We ran harmonic transition-state theory on optB88-vdW//rev-vdW-DF2 on the conversion of surface-bound H2O to surface-bound OH and one H adatom on Ru(0001) with acac preadsorbed at an areal density of 2.5 nm⁻² (1.59 nm² cell, acac: acetylacetonate) (remark: the same calculation in rev-vdW-DF2 missed its lab check on clean surfaces' barriers) and found that its log10 of the rate constant of the forward reaction in s⁻¹ at 200 °C is 1.7, its log10 of the rate constant of the forward reaction in s⁻¹ at 300 °C is 3.8, its log10 of the rate constant of the forward reaction in s⁻¹ at 400 °C is 5.2 and its common logarithm of the rate constant of the back reaction in s⁻¹ per site, at 300 °C and unit coverages is 1.8. We ran B2GP-PLYP-D3(BJ)//ωB97X-D3(BJ) on the gas-phase ion-pair formation e⁻ + NiH(dmamp) → NiH⁻ + dmamp⁺ (rearranged) + e⁻ (dmamp: 1-dimethylamino-2-methyl-2-propoxo) (remark: not checked against measurements; a ground state's spin is unsure) and found that its thermochemical onset at 0 K is 8.37 eV. When substitutional lithium in cubic diamond (carbon) (charge +1, spin 1, about C3v symmetry, nucleus: C with 3 C at 1.51 Å and 1 Li at 2.24 Å, 2.78 Å from the atom with the most spin) is calculated with hybrid DFT (HSE06) (remark: may be spin-contaminated), the isotropic HFCC for ¹³C is -36.3 MHz, the b(¹³C) (where A∥ = a + 2b) is -17.6 MHz, the spin-up minus spin-down electron count in the atom's Voronoi cell is -0.330 electrons, the net s-electron spin within the atom's projector augmented-wave sphere is -0.017 electrons and the p-projected spin magnetization within the atom's PAW sphere is -0.195 electrons. When the band of the Si-C stretch of CH2 bonded to C and Si (mixed with the symmetric Si-O stretch of O bonded to two Si; skeletal bend at Si bonded to C, two Cl and O; one mode per cell) at the reacting site after the step O-H* + Si(nPr)Cl3 → O-Si(nPr)Cl2* + HCl on (101)-oriented alpha-cristobalite SiO2 with 4.9 Q3 Si-OH surface sites per nm² (cell area 1.6 nm²) is calculated with r2SCAN+rVV10 (remark: such values missed their lab check in r2SCAN+rVV10; the product may have lower forms), the harmonic vibrational frequency is 786 cm-1. We ran B3LYP-D4/C-PCM on the aqueous oxidation of the Si-C bond of Si(OH)2F-CH2SiH3 (a cluster model of SiC or SiCO) by H2O2 (3 further explicit waters, etchant at 1 mol/L, multistep oxidation) (remark: this method missed its lab check) and found that its free energy difference at 25 °C between the two points that fix the ωB97M-V barrier (upper minus lower) is 127.8 kJ/mol. We ran LAK on H on O's site in a stack of amorphous ZrO2 between TiN(001) electrodes with 5.2 more O per nm² (1.9 Å from the outermost electrode layer at interface 1, site with 1 Ti + 2 Zr nearest neighbours, areal density 8.6×10¹³ cm⁻²) (remark: one site in one model; includes a wider rearrangement of the stack; not checked against measurements) and found that its defect formation energy at the electrode Fermi level, referenced to H2 and O2 molecules is 4.53 eV. When the gas-phase ligand exchange PtF6 + SiH2Cl2 → PtClF5 + SiH2ClF is calculated with transition-state theory with Eckart tunneling on ωB97M-V//ωB97X-D3(BJ) (remark: not checked against measurements; in ωB97M-V at 300 °C it's limited by collisions, so only an upper bound; a lower saddle may exist; overstated, as the saddle lies below the reactants; strong spin-orbit coupling is left out), the log₁₀ reaction probability per collision (100 °C, high-pressure limit) is 0.0, the log₁₀ reaction probability per collision (200 °C, high-pressure limit) is 0.0, the log₁₀ reaction probability per collision (300 °C, high-pressure limit) is 0.0 and the log₁₀ reaction probability per collision (400 °C, high-pressure limit) is 0.0. We ran LAK on r2SCAN geometries on an O atom (bonded to 2 In and 2 Ga; 2.64 Å from the defect) at an O vacancy (charge +2; the missing O was bonded to 2 In and 2 Ga; nearest metals Ga at 2.2 Å, Ga at 2.3 Å, In at 2.3 Å, In at 2.4 Å and Ga at 3.6 Å) in non-crystalline In-Ga oxide of metal composition In:Ga = 3:1 (remark: such values missed their lab check; a learned potential made the glass) and found that its oxygen-17 quadrupolar coupling C_Q is 1.10 MHz. We ran PBE0-D3(BJ)//ωB97X-D3(BJ) on the gas-phase dissociative electron attachment e⁻ + PMe2(SiMe3) → PMe2 + SiMe3⁻ (remark: not checked against measurements) and found that its thermochemical onset at 0 K is 2.25 eV. When the complex formed by lanthanum incorporated on the zirconium sublattice and strontium incorporated on the hafnium sublattice in HZO (HfZrO4) (Pc) (polar orthorhombic phase, Hf and Zr in alternate (001) planes, charge 0, spin 1/2, about C1 symmetry, nucleus: Hf with 7 O at 2.06 to 2.23 Å, 3.19 Å from the atom with the most spin) is calculated with DD-PBE0 on HSE06 geometries (remark: the defect's images may have set the spin's place; the isotropic part lacks core polarization), the ¹⁷⁷Hf isotropic hyperfine parameter a_iso is -9.40 MHz and the ¹⁷⁷Hf dipolar HFC A_dip (A∥ = A_iso + 2A_dip) is -0.40 MHz. When the SiH2N(CH3)2–H bond-breaking step SiH3N(CH3)2* → SiH2N(CH3)2* + H* on Ni-terminated δ-Ni2Si(100) (b < a < c) with 13.4 Si nm⁻² preadsorbed (surface cell area 1.05 nm²) is calculated with r2SCAN+rVV10//rev-vdW-DF2 (remark: the same calculation in rev-vdW-DF2 missed its lab check on clean surfaces' barriers; the surface itself rearranges; it binds differently on the clean surface), the difference in gas-referenced transition-state energy between the covered and clean surfaces (covered − clean) is 1.67 eV. We ran G0W0@ωB97X-D3(BJ)//ωB97X-D3(BJ) on gaseous CS (name: carbon monosulfide) and found that its binding energy of the occupied level numbered 1 from the HOMO, degenerate sets counted once is 11.7 eV, its binding energy of the occupied level numbered 2 from the HOMO, degenerate sets counted once is 12.9 eV and its binding energy of the occupied level numbered 3 from the HOMO, degenerate sets counted once is 17.7 eV. When the gas-phase dissociative electron attachment e⁻ + BMe2(CH2Ph) → BMe(CH2Ph)⁻ + CH3 is calculated with PBE0-D3(BJ)//ωB97X-D3(BJ) (remark: not checked against measurements), the thermochemical onset at 0 K is 4.18 eV. When CH3O(ads) on Rh(211) precovered with cyclopentadienyl (Cp) groups at 1.7 per nm² (surface cell area 1.78 nm²) is calculated with RPBE//rev-vdW-DF2 (remark: the same calculation in rev-vdW-DF2 missed its lab check on clean surfaces; the search may have missed a lower arrangement of the layer; the clean surface's cell may differ in width), the E_ads − E_ads(clean surface), positive if weaker is 0.11 eV. We ran PBEsol ΔSCF on r2SCAN+rVV10 geometries on a surface Pt atom (bonded to 9 Pt, and to O of the adsorbate; level with the adsorbate-free surface's top heavy atom; one of 2 alike) beside intact adsorbed OH on uncovered (111) face of platinum (areal coverage of 0.94 per square nanometer) and found that its Pt 4f7/2 binding energy (referenced to the Fermi level, calibrated to one measured line) is 71.09 eV and its Pt 4f7/2 binding energy shift relative to the substrate peak is 0.03 eV. We ran HSE06 (relaxed in HSE06) on interstitial Cl in amorphous In-Ga-Zn oxide (In:Ga:Zn = 1:1:4) (mean over sites) (remark: a learned potential made the glass; not checked against measurements; a lower hop is often missed; one hop doesn't show how mobile it is) and found that its lowest Cl hopping barrier, q = -1 is 1.54 eV.